First-principles data

Task: estimate the DFT (r2SCAN) result for BaIr2PdGa4 (R-3m).
Answer: shear modulus 47.2 GPa, Young's modulus 121 GPa, Poisson ratio 0.29, density 9.91 g/cm³, hydrostatic bulk modulus 90.5 GPa and universal anisotropy index 1.0

Q: What does DFT (r2SCAN) give for Ca2Ir3Sn (R-3m)?
A: The shear modulus is 55.2 GPa, the Young's modulus is 147 GPa, the Poisson ratio is 0.33, the density is 11.2 g/cm³, the hydrostatic bulk modulus is 144 GPa and the universal anisotropy index is 0.41.

Task: estimate the DFT (r2SCAN) result for Ti7Ga2 (P-3m1).
Answer: shear modulus 48.6 GPa, Young's modulus 127 GPa, Poisson ratio 0.31, density 5.31 g/cm³, hydrostatic bulk modulus 109 GPa and universal anisotropy index 0.85

Q: What does r2SCAN+rVV10 give for C3H8NaO6P (P21/c)?
A: The shear modulus is 12.7 GPa, the Young's modulus is 32.2 GPa, the Poisson ratio is 0.27, the density is 1.86 g/cm³, the hydrostatic bulk modulus is 22.2 GPa and the universal anisotropy index is 1.9.